{"compound": "PdSi", "space_group": "P2_13", "system": "Sn at the Si position, substitution level 1/16", "method": "r2SCAN", "substitution energy [eV]": 0.2}
{"compound": "ordered Sn0.5Ge0.5Se0.5Te0.5", "space_group": "R3m", "system": "S at the Te position, substitution level 1/7", "method": "PET-MAD-S 1.6 (machine-learned potential)", "substitution energy [eV]": -0.2}
{"compound": "A15 Nb3Ga", "system": "Zr at the Nb position, substitution level 1/24", "method": "PBE", "substitution energy [eV]": 0.0}
{"compound": "BiSbSeTe2", "space_group": "R3m", "system": "Zn at the Sb position, substitution level 1/7", "method": "SevenNet-l3i5 (machine-learned potential)", "remark": "doubtful: it includes the strain energy of another functional's geometry", "substitution energy [eV]": -0.1}
{"compound": "WCr2P3", "space_group": "P-6m2", "system": "Nb at the Cr position, substitution level 1/8", "method": "PBEsol", "substitution energy [eV]": -0.5}
{"compound": "In5AlN6", "space_group": "P3m1", "system": "S at the N position (site 6 of 6), substitution level 1/18", "method": "PBEsol", "remark": "doubtful", "substitution energy [eV]": -0.1}
{"compound": "rutile-type IrO2", "system": "Ta at the Ir position, substitution level 1/8", "method": "r2SCAN", "remark": "doubtful", "substitution energy [eV]": -6.4}
{"compound": "HfSSe", "space_group": "P-6m2", "system": "Te at the Se position, substitution level 1/8", "method": "PBE+D3(BJ)", "substitution energy [eV]": 0.8}
{"compound": "AgAuF4", "space_group": "Fmmm", "system": "K at the Ag position, substitution level 1/4", "method": "r2SCAN", "substitution energy [eV]": -4.0}
{"compound": "ordered Ga0.5Al1.5O3", "space_group": "R3", "system": "Si at the Ga position, substitution level 1/4", "method": "MACE-MPA-0 (machine-learned potential)", "substitution energy [eV]": -0.8}
{"compound": "YRu3B2", "space_group": "Cmmm", "system": "Sr at the Y position, (10-10)-oriented, in-plane biaxial strain of -1.6%, 1 of 6 sites doped", "method": "LDA", "substitution energy [eV]": 1.8}
{"compound": "MgRuSn4", "space_group": "I4/mcm", "system": "Zn at the Mg position, substitution level 1/4", "method": "PBE", "substitution energy [eV]": 0.5}
{"compound": "ordered W0.75Mo0.25S2", "space_group": "P-6m2", "system": "vanadium at the Mo position, substitution level 1/4", "method": "rVV10", "substitution energy [eV]": 0.0}
{"compound": "ZrTiH4", "space_group": "C2/m", "system": "W substituting for Zr, 1 in 4", "method": "PBEsol", "substitution energy [eV]": 2.4}
{"compound": "ordered Sn0.5Ge0.5", "space_group": "R-3m", "system": "Ga at the Sn position, substitution level 1/14", "method": "PBE", "substitution energy [eV]": -0.2}
{"compound": "ordered Sn0.2Ge0.8S0.2Te0.8", "space_group": "Cm", "system": "Se at the Te position (site 2 of 4), substitution level 1/12", "method": "rev-vdW-DF2", "substitution energy [eV]": -0.2}